BN (F-43m), Ti on B's site next to a vacancy of B, in the lowest form on its migration path
functional: DFT-PBEsol
remark: not checked against measurements
defect relaxation volume in charge state -2 at E_F = E_VBM: 11.1 Å^3
relaxation volume in charge state -2 with the Fermi level at the conduction band minimum: 10.2 Å^3